Relaxed structures from a DFT study of SiH2I adsorbed on Si-terminated tetragonal MoSi2(112) precovered with 2.4 (CH3)3CN per nm²

They can include metastable forms and reference structures, such as a clean host or a free molecule. Learned potentials proposed many of the starting structures, and made any amorphous part.

A slab (C16H38IMo32N4Si81), relaxed in rev-vdW-DF2 with the first 64 atoms held:
172
Lattice="12.8556 0 0 -0.0108 12.8556 0 0 0 25" pbc="T T F"
Si 0.033 0.033 6
Si 6.461 0.033 6
Si 3.244 3.247 6
Si 9.672 3.247 6
Si 0.028 6.461 6
Si 6.456 6.461 6
Si 3.239 9.675 6
Si 9.667 9.675 6
Si 4.03 0.817 6.673
Si 10.458 0.817 6.673
Si 0.814 4.031 6.673
Si 7.242 4.031 6.673
Si 4.025 7.245 6.673
Si 10.453 7.245 6.673
Si 0.808 10.459 6.673
Si 7.236 10.459 6.673
Mo 1.63 1.631 7.321
Mo 8.058 1.631 7.321
Mo 4.841 4.845 7.321
Mo 11.269 4.845 7.321
Mo 1.624 8.059 7.321
Mo 8.052 8.059 7.321
Mo 4.836 11.273 7.321
Mo 11.263 11.273 7.321
Si 5.657 2.445 7.968
Si 12.085 2.445 7.968
Si 2.44 5.659 7.968
Si 8.868 5.659 7.968
Si 5.652 8.873 7.968
Si 12.079 8.873 7.968
Si 2.435 12.087 7.968
Si 8.863 12.087 7.968
Si 0.015 0.015 8.641
Si 6.443 0.015 8.641
Si 3.226 3.229 8.641
Si 9.654 3.229 8.641
Si 0.01 6.443 8.641
Si 6.438 6.443 8.641
Si 3.221 9.657 8.641
Si 9.649 9.657 8.641
Mo 4.042 0.829 9.289
Mo 10.47 0.829 9.289
Mo 0.826 4.043 9.289
Mo 7.253 4.043 9.289
Mo 4.037 7.257 9.289
Mo 10.465 7.257 9.289
Mo 0.82 10.471 9.289
Mo 7.248 10.471 9.289
Si 1.642 1.643 9.937
Si 8.069 1.643 9.937
Si 4.853 4.857 9.937
Si 11.281 4.857 9.937
Si 1.636 8.071 9.937
Si 8.064 8.071 9.937
Si 4.847 11.285 9.937
Si 11.275 11.285 9.937
Si 5.639 2.427 10.609
Si 12.066 2.427 10.609
Si 2.422 5.641 10.609
Si 8.85 5.641 10.609
Si 5.633 8.855 10.609
Si 12.061 8.855 10.609
Si 2.417 12.069 10.609
Si 8.845 12.069 10.609
Mo 0.021 0.017 11.292
Mo 6.452 0.018 11.285
Mo 3.234 3.229 11.277
Mo 9.661 3.234 11.288
Mo 0.015 6.443 11.312
Mo 6.446 6.445 11.292
Mo 3.225 9.662 11.289
Mo 9.649 9.663 11.281
Si 4.021 7.233 11.842
Si 4.027 0.798 11.853
Si 10.453 0.8 11.853
Si 0.811 4.043 11.87
Si 7.242 4.042 11.874
Si 10.451 7.242 11.883
Si 0.804 10.465 11.883
Si 7.235 10.469 11.889
Si 1.629 1.587 12.625
Si 8.058 1.595 12.629
Si 1.619 8.018 12.64
Si 8.058 8.023 12.644
Si 4.809 4.833 12.674
Si 11.233 4.845 12.698
Si 4.793 11.264 12.694
Si 11.225 11.266 12.706
Mo 5.636 2.42 13.151
Mo 12.064 2.423 13.161
Mo 2.435 5.611 13.184
Mo 8.839 5.638 13.212
Mo 5.633 8.859 13.161
Mo 12.064 8.857 13.159
Mo 2.4 12.051 13.193
Mo 8.828 12.062 13.201
Si 6.254 0.068 13.835
Si 6.284 6.516 13.841
Si 12.688 0.082 13.86
Si 3.266 3.216 13.872
Si 9.695 3.249 13.899
Si 12.705 6.506 13.913
Si 9.692 9.635 13.877
Si 3.236 9.654 13.901
Si 0.943 3.764 14.337
Si 7.35 3.778 14.342
Si 3.941 7.284 14.323
Si 3.95 0.837 14.36
Si 10.357 0.864 14.356
Si 0.898 10.229 14.375
Si 7.359 10.218 14.396
Si 10.427 7.188 14.532
N 0.957 5.485 14.938
N 7.283 5.5 14.935
N 7.283 11.972 14.946
N 0.872 11.97 14.954
H 8.436 1.284 16.224
H 8.174 7.725 16.155
H 1.032 7.822 16.156
H 2.267 1.155 16.281
H 0.517 1.52 16.294
H 6.665 1.515 16.281
H 3.189 4.854 16.397
C 1.158 5.657 16.436
C 7.323 5.739 16.435
H 6.42 7.723 16.44
C 0.973 12.252 16.448
C 7.3 12.287 16.438
H 10.058 9.621 16.503
H 9.472 5.369 16.573
H 5.155 5.644 16.587
H 2.65 7.236 16.594
Si 10.801 8.334 16.605
H 12.238 8.713 16.648
H 3.032 11.541 16.558
H 9.398 11.751 16.646
H 5.123 12.4 16.577
C 1.297 0.867 16.715
C 7.502 0.927 16.686
C 7.367 7.239 16.725
H 11.682 12.571 16.689
H 11.862 5.902 16.754
C 1.573 7.091 16.771
H 5.783 10.762 16.838
H 1.952 3.652 16.863
H 8.462 3.929 16.859
H 5.96 4.074 16.856
H 12.43 4.225 16.872
C 2.249 4.71 16.949
H 12.189 10.871 16.877
C 8.534 5.018 17.027
C 6.035 5.158 17.035
H 1.815 10.298 16.96
H 8.26 10.427 17.029
C 5.955 11.834 17.025
C 12.689 5.271 17.108
C 2.065 11.369 17.054
C 8.428 11.513 17.107
C 12.473 11.912 17.083
H 1.341 1.039 17.802
H 7.561 1.112 17.77
H 1.368 7.308 17.831
H 7.543 7.413 17.796
H 2.431 4.921 18.014
H 8.584 5.196 18.11
H 6.014 5.337 18.122
H 2.172 11.594 18.125
H 5.941 12.006 18.112
H 12.758 5.383 18.199
H 8.475 11.764 18.178
H 12.522 12.048 18.174
I 10.413 7.751 19.059

A slab (C16H38IMo32N4Si81), relaxed in rev-vdW-DF2 with the first 64 atoms held:
172
Lattice="12.8556 0 0 -0.0108 12.8556 0 0 0 25" pbc="T T F"
Si 0.033 0.033 6
Si 6.461 0.033 6
Si 3.244 3.247 6
Si 9.672 3.247 6
Si 0.028 6.461 6
Si 6.456 6.461 6
Si 3.239 9.675 6
Si 9.667 9.675 6
Si 4.03 0.817 6.673
Si 10.458 0.817 6.673
Si 0.814 4.031 6.673
Si 7.242 4.031 6.673
Si 4.025 7.245 6.673
Si 10.453 7.245 6.673
Si 0.808 10.459 6.673
Si 7.236 10.459 6.673
Mo 1.63 1.631 7.321
Mo 8.058 1.631 7.321
Mo 4.841 4.845 7.321
Mo 11.269 4.845 7.321
Mo 1.624 8.059 7.321
Mo 8.052 8.059 7.321
Mo 4.836 11.273 7.321
Mo 11.263 11.273 7.321
Si 5.657 2.445 7.968
Si 12.085 2.445 7.968
Si 2.44 5.659 7.968
Si 8.868 5.659 7.968
Si 5.652 8.873 7.968
Si 12.079 8.873 7.968
Si 2.435 12.087 7.968
Si 8.863 12.087 7.968
Si 0.015 0.015 8.641
Si 6.443 0.015 8.641
Si 3.226 3.229 8.641
Si 9.654 3.229 8.641
Si 0.01 6.443 8.641
Si 6.438 6.443 8.641
Si 3.221 9.657 8.641
Si 9.649 9.657 8.641
Mo 4.042 0.829 9.289
Mo 10.47 0.829 9.289
Mo 0.826 4.043 9.289
Mo 7.253 4.043 9.289
Mo 4.037 7.257 9.289
Mo 10.465 7.257 9.289
Mo 0.82 10.471 9.289
Mo 7.248 10.471 9.289
Si 1.642 1.643 9.937
Si 8.069 1.643 9.937
Si 4.853 4.857 9.937
Si 11.281 4.857 9.937
Si 1.636 8.071 9.937
Si 8.064 8.071 9.937
Si 4.847 11.285 9.937
Si 11.275 11.285 9.937
Si 5.639 2.427 10.609
Si 12.066 2.427 10.609
Si 2.422 5.641 10.609
Si 8.85 5.641 10.609
Si 5.633 8.855 10.609
Si 12.061 8.855 10.609
Si 2.417 12.069 10.609
Si 8.845 12.069 10.609
Mo 0.026 0.005 11.304
Mo 6.447 0.011 11.26
Mo 3.239 3.231 11.261
Mo 9.652 3.241 11.307
Mo 6.448 6.444 11.29
Mo 0.006 6.462 11.289
Mo 9.654 9.645 11.283
Mo 3.22 9.666 11.334
Si 4.018 0.81 11.806
Si 10.461 0.808 11.871
Si 0.814 4.033 11.865
Si 7.26 4.021 11.867
Si 4.024 7.266 11.883
Si 10.432 7.255 11.873
Si 7.226 10.438 11.875
Si 0.797 10.474 11.915
Si 4.805 4.808 12.576
Si 1.641 1.636 12.711
Si 8.039 1.596 12.663
Si 11.271 4.82 12.668
Si 1.586 8.036 12.66
Si 8.024 8.03 12.685
Si 4.836 11.25 12.694
Si 11.244 11.269 12.693
Mo 12.087 2.45 13.13
Mo 2.416 5.632 13.14
Mo 8.816 12.038 13.106
Mo 5.623 2.405 13.165
Mo 8.832 5.638 13.204
Mo 5.643 8.818 13.19
Mo 12.039 8.877 13.2
Mo 2.435 12.076 13.222
Si 9.458 9.711 13.833
Si 12.7 0.153 13.885
Si 9.766 3.023 13.875
Si 3.257 3.269 13.858
Si 0.086 6.436 13.898
Si 6.467 6.443 13.903
Si 3.111 9.723 13.937
Si 6.494 12.853 13.855
Si 4.163 0.686 14.239
Si 7.017 4.095 14.313
Si 4.126 6.959 14.34
Si 10.617 7.018 14.324
Si 10.382 0.698 14.382
Si 7.153 10.517 14.431
Si 0.924 3.875 14.481
Si 0.858 10.318 14.459
N 8.729 4.039 14.94
N 10.514 8.74 14.933
N 4.161 8.674 14.963
N 0.883 12.088 15.025
H 2.204 1.478 15.998
H 11.457 10.98 15.984
H 3.876 10.989 16.245
H 12.604 1.479 16.39
H 11.044 3.647 16.383
C 8.907 4.051 16.449
H 10.63 5.379 16.4
H 6.438 8.315 16.432
C 10.61 9.038 16.416
H 9.722 11.025 16.362
H 12.757 8.639 16.475
C 4.331 8.861 16.461
H 5.593 10.633 16.49
C 1.024 12.565 16.493
H 3.191 0.092 16.567
H 9.252 1.89 16.622
H 8.02 6.043 16.553
H 8.449 8.93 16.643
C 10.677 10.544 16.622
C 2.238 0.625 16.694
H 7.535 2.366 16.694
H 2.151 8.781 16.674
Si 1.232 4.305 16.799
C 10.351 4.393 16.805
H 5.346 6.959 16.85
C 4.575 10.335 16.786
H 11.704 12.842 16.777
C 12.659 0.522 16.93
H 11.752 7.246 16.921
C 8.554 2.657 16.994
H 6.894 4.727 16.955
H 2.972 7.239 16.982
H 9.304 7.409 17.034
C 5.519 8.042 16.969
C 11.838 8.341 17.002
C 7.939 5.07 17.054
C 3.047 8.329 17.121
C 9.352 8.502 17.105
H 2.062 10.773 17.148
H 0.833 5.7 17.184
I 3.667 4.182 17.434
H 0.302 10.702 17.389
C 1.178 11.357 17.415
H 2.221 1.029 17.718
H 10.9 10.775 17.675
H 0.581 3.392 17.796
H 10.482 4.412 17.898
H 4.463 10.511 17.867
H 12.752 0.748 18.004
H 5.664 8.239 18.043
H 8.606 2.666 18.094
H 8.146 5.2 18.128
H 11.938 8.591 18.07
H 3.051 8.535 18.203
H 9.36 8.778 18.171
H 1.312 11.707 18.451
